Calculated properties

compound; case; functional; remark; energy of the heaped or upright form less the flat-lying form [eV]
a 6-atom Bi cluster on Ru(0001); unreacted with the surface; r2SCAN+rVV10; "this method missed its lab check; a larger cell may hold a lower, longer shape; the program warned about an electronic state"; 5.44
6-atom copper cluster supported on α-cristobalite SiO2(101) with Si-H groups at a coverage of 4.9 nm⁻²; unreacted adsorbed state; HSE06+D3(BJ)//r2SCAN+rVV10; "the same calculation in r2SCAN+rVV10 missed its lab check; rests on an intact structure that is metastable against reacting with the surface; the flat form isn't level"; -0.36
adsorbed titanium cluster of 6 atoms on graphene; unreacted adsorbed state; r2SCAN+rVV10; this method missed its lab check; -0.93
5-atom Cu cluster on bare Si0.5Ge0.5(100), with buckled dimers (p(2×2)); unreacted adsorbed state; DFT-PBEsol; "the same calculation in r2SCAN+rVV10 missed its lab check; an atom lies within the surface; rests on an intact structure that is metastable against reacting with the surface"; -0.27
Ti_6 on clean α-Al2O3(0001); unreacted adsorbed state; HSE06+D3(BJ)//r2SCAN+rVV10; "the same calculation in r2SCAN+rVV10 missed its lab check; the program warned about an electronic state; the flat form isn't level"; 0.03
Sb_4 on 2D hexagonal BN (monolayer); unreacted adsorbed state; HSE06+D3(BJ)//r2SCAN+rVV10; the same calculation in r2SCAN+rVV10 missed its lab check; -1.68
Ti_2 on TiN(111) whose next N layer is fully replaced by O; unreacted adsorbed state; r2SCAN+rVV10; "this method missed its lab check; an idealized termination"; 2.94
a 3-atom Ti cluster on bare TiC(100); unreacted with the surface; r2SCAN+rVV10; this method missed its lab check; 2.40
Ru6 cluster on Pt(111); unreacted adsorbed state; r2SCAN+rVV10; "this method missed its lab check; the program warned about an electronic state; its magnetic state differs between methods"; 0.51
Rh_5 on ML 1T-PtSe2; unreacted adsorbed state; DFT-PBEsol; "the same calculation in r2SCAN+rVV10 missed its lab check; rests on an intact structure that is metastable against reacting with the surface; the flat form isn't level"; -0.50
Mo_6 cluster on monolayer WS2; unreacted adsorbed state; r2SCAN+rVV10; "this method missed its lab check; the program warned about an electronic state"; -2.44
Mg_4 cluster on monolayer WSe2; unreacted adsorbed state; DFT-PBEsol; the same calculation in r2SCAN+rVV10 missed its lab check; 0.03
Bi_2 on clean monoclinic HfO2(-111); unreacted adsorbed state; DFT-PBEsol; the same calculation in r2SCAN+rVV10 missed its lab check; 0.71
Rh_3 cluster on the clean TaC(100) surface; unreacted adsorbed state; RPBE; the same calculation in r2SCAN+rVV10 missed its lab check; 1.58
6-atom iridium cluster supported on bare β-Si3N4(0001); unreacted adsorbed state; HSE06+D3(BJ)//r2SCAN+rVV10; "the same calculation in r2SCAN+rVV10 missed its lab check; the surface is metastable, as it has a lower form"; 0.88
Ni4 cluster on Al(111); unreacted adsorbed state; RPBE; "the same calculation in r2SCAN+rVV10 missed its lab check; a larger cell may hold a lower, longer shape; rests on an intact structure that is metastable against reacting with the surface"; 0.98
Ir_4 cluster on the clean NiAl(110) surface; unreacted adsorbed state; RPBE; "the same calculation in r2SCAN+rVV10 missed its lab check; a larger cell may hold a lower, longer shape; rests on an intact structure that is metastable against reacting with the surface"; 0.97
Ag_2 cluster on Si(111):H with each top-layer Si atom bonded to one H; unreacted adsorbed state; DFT-PBEsol; the same calculation in r2SCAN+rVV10 missed its lab check; 0.04
Ta_3 cluster on the clean GaN(10-10) surface; unreacted adsorbed state; rev-vdW-DF2; "the same calculation in r2SCAN+rVV10 missed its lab check; rests on an intact structure that is metastable against reacting with the surface; the flat form isn't level"; 1.92
a 3-atom Ag cluster on monolayer MoS2; unreacted with the surface; r2SCAN+rVV10; "this method missed its lab check; the program warned about an electronic state"; -0.25
Ag_2/θ-TaN(0001):NH (1 ML, on the next N sites); unreacted adsorbed state; RPBE; "the same calculation in r2SCAN+rVV10 missed its lab check; an idealized termination"; -0.03
Cu5 cluster on Ir(111); unreacted adsorbed state; DFT-PBEsol; the same calculation in r2SCAN+rVV10 missed its lab check; 0.85
Ag4 cluster on W(110); unreacted adsorbed state; DFT-PBEsol; the same calculation in r2SCAN+rVV10 missed its lab check; 0.96
a 4-atom Co cluster on bare MgO(100); unreacted with the surface; HSE06+D3(BJ)//r2SCAN+rVV10; "the same calculation in r2SCAN+rVV10 missed its lab check; the program warned about an electronic state; the flat form isn't level"; -0.21